Calculated properties

CsRbLi2Br4 [Imm2]
functional: DFT-PBEsol
average distance from Cs to its 16 nearest neighbors: 3.975 Å